Simulation summary

[PET-MAD-S 1.6 (machine-learned potential)] hexagonal BeSiZr (P63/mmc): lowest optical phonon at the zone centre (negative if imaginary) = 181.7 cm⁻¹
[SevenNet-l3i5 (machine-learned potential)] marcasite-type ruthenium diarsenide, -1.5% uniaxial strain parallel to [010]: lowest optical phonon at the zone centre (negative if imaginary) = 82.22 cm⁻¹